Calculated properties

derived from G0W0@r²SCAN run on InZrCl₄F (C2/m, No. 12) finished: calculated electronic energy gap Eg in the G0W0 approximation = 4.45 eV
derived from G0W0@r²SCAN run on CaLa2GeI4 (P-3m1), gap: G0W0, wavelength: 1064, thickness: 500 finished: calculated electronic energy gap Eg in the G0W0 approximation = 0.82 eV
derived from G0W0@r²SCAN run on Ge2TeSe (R-3m), gap: G0W0, wavelength: 1064, thickness: 500 finished: calculated electronic energy gap Eg in the G0W0 approximation = 0.48 eV
derived from G0W0@r²SCAN run on ordered Ta₀.₅Nb₀.₅TeI (Cm, No. 8), gap: G0W0, wavelength: 1064, thickness: 500 finished: calculated electronic energy gap Eg in the G0W0 approximation = 0.87 eV
derived from G0W0@r²SCAN run on NaNbTe₂ (R3m, No. 160) finished: calculated electronic energy gap Eg in the G0W0 approximation = 0.79 eV
derived from G0W0@r²SCAN run on anatase TiO2 (I41/amd) finished: calculated electronic energy gap Eg in the G0W0 approximation = 3.73 eV [measured: band gap 3.23 eV (anatase)]
derived from G0W0@r²SCAN run on BaNb2Te4 (Pmm2) finished: calculated electronic energy gap Eg in the G0W0 approximation = 0.49 eV
derived from G0W0@r²SCAN run on NaAsTe₂ (R-3m, No. 166) finished: calculated electronic energy gap Eg in the G0W0 approximation = 1.22 eV